A surface Ti atom (bonded to 6 O; 1.5 Å below the adsorbate-free surface's top heavy atom) beside the adsorbed product of the step O-H* + Ti(OMe)4 → O-Ti(OMe)3* + MeOH on (001)-oriented anatase TiO2 after surface hydroxylation (4.7 × 10¹⁴ terminal OH groups/cm²) (θ = 0.78 nm⁻²) was studied in HSE06 ΔSCF on r²SCAN+rVV10 geometries (remark: its lab check passed, but had no case like this; the real surface's full reconstruction is left out; its calibration, in a metal, may not carry over; the product may have lower forms; less sure, as electrons probably drifted into a level that the hole pulls down; less sure for a transition metal in a compound), where its core-level Ti 2p3/2 binding energy (from the vacuum level of the adsorbate-free surface, calibrated to one measured line) equals 463.85 eV.